Crystal & Space group & System & Method & Remark & Result \\
\hline
HCOOH* → CHOH* + O* on Ir(111) at an hfac precoverage of 1.9 nm⁻² & - & 1.61 nm² cell, hfac: hexafluoroacetylacetonate & harmonic transition-state theory on r²SCAN+rVV10//rev-vdW-DF2 & the same calculation in rev-vdW-DF2 missed its lab check on clean surfaces' barriers; any barrier to entering the layer is left out & log10 of the reaction probability per collision from the gas (300 °C, if the layer doesn't block it) -4.1 \\
hafnium(IV) silicate (HfSiO$_{4}$) & I4$_{1}$/amd, no. 141 & Bi incorporated on the Hf sublattice, net spin moment: 0 μB for charge +1, 1 μB for charge 0 & hybrid DFT (HSE06) & - & mass-weighted displacement ΔQ between the charge states (+1/0) 1.49 amu^½ Å; largest displacement of an atom between the charge states (+1/0) 0.09 Å \\
Pb2ZrTiO6 & R3m & vanadium (V, which isn't a vacancy) on Ti's site, with the pure elements as reservoirs & rev-vdW-DF2 with HSE06 band edges & not checked against measurements & formation energy with Fermi level in mid gap 2.14 eV; most stable charge with Fermi level in mid gap 1 e \\
rhombohedral lanthanum aluminium oxide & R$\bar{3}$c, no. 167 & Sn incorporated on the Al sublattice, lowest-energy configuration for each charge state & hybrid DFT (HSE06) & rough, as the host's stress is far from linear; not checked against measurements & change in formation energy at a hydrostatic volume change of -1.5% (charge +1, Fermi level at the valence band top) 258 meV; change in formation energy at a hydrostatic volume change of +1.5% (charge +1, Fermi level at the valence band top) -246 meV; change in formation energy at +2% biaxial strain in the (001) plane (charge +1, Fermi level at the valence band top) -442 meV; change in formation energy at -1% strain under uniaxial stress along [100] in the most favourable orientation (charge +1, Fermi level at the valence band top) 139 meV; change in formation energy at +1% strain under uniaxial stress along [100] in the most favourable orientation (charge +1, Fermi level at the valence band top) -32 meV \\
NH$_{2}$/NH-terminated β-Si$_{3}$N$_{4}$(0001) (6.0 NH$_{2}$/nm², 6.0 NH/nm²) & - & etch step (*N)2SiF2 + PF3(g) → (*N)SiF3 + *N(PF2) (PF3 breaking the Si-N back bond; once the site has reacted with 1 HF; the site also has a dative bond to *NH2), periodic slab with a lateral area of 1.50 nm² & r²SCAN+rVV10 & not checked against measurements & adsorption energy before reaction (negative if bound) -0.45 eV \\
amorphous indium zinc oxide with an atomic In:Zn ratio of 1:3 & - & O atom (bonded to 4 Zn; 2.69 Å from the defect) at an O vacancy holding two H (charge 0; as two H on metals; the missing O was bonded to 4 Zn; nearest metals Zn at 1.7 Å, Zn at 2.0 Å, Zn at 2.5 Å, Zn at 3.1 Å and Zn at 3.4 Å) & DFT (r2SCAN) & such values missed their lab check; a learned potential made the glass; includes a lasting rearrangement of the glass & quadrupole coupling C_Q of ¹⁷O -3.07 MHz; field-gradient asymmetry η 0.18 \\
aqueous reduction [Cu(H$_{2}$PO$_{4}$)$_{2}$(H$_{2}$O)$_{4}$] + e⁻ → [Cu(H$_{2}$PO$_{4}$)$_{2}$(H$_{2}$O)]⁻ + 3 H$_{2}$O & - & ligand, in any protonation state: phosphate & ωB97M-V/SMD//B3LYP-D4 with no outer waters and a literature proton hydration energy & this method missed its lab check; the method's mean absolute error on like measurements is 0.49 V & standard reduction potential vs SHE 0.44 V \\
β-Ga2O3 & C2/m & Sn on Ga's site next to Zn on Ga's site, in its lowest form at each charge & hybrid DFT (HSE06) & the supercell may bias an open shell's anisotropy; a charge isn't stable at this strain; not checked against measurements & change in formation energy at +2% biaxial strain in the (001) plane (charge +1, Fermi level at the valence band top) -203 meV \\